DFT results

Within DFT-r2SCAN, Ta3VRu2 (P4/mmm) is found to have a mean Bader charge (Ta) of 0.72 e, a mean Bader charge (V) of 0.36 e and a mean Bader charge (Ru) of -1.26 e. Within DFT-r2SCAN, Sc2SnC (R-3m) is found to have a permittivity at 633 nm (ε1) of -2.9 and a permittivity at 633 nm (ε2) of 17. Within DFT-r2SCAN, Ti₅CoZn₄ (P4/mmm, tetragonal) is found to have a states at the Fermi level per eV per atom of its element (Ti 3d) of 0.66, a states at the Fermi level per eV per atom of its element (Co 3d) of 0.28 and a states at the Fermi level per eV per atom of its element (Zn 3d) of 0.009. HfIrPtCu (Pmmm, orthorhombic) was studied in DFT-r2SCAN, where its states at the Fermi level equals 0.18 per eV per atom.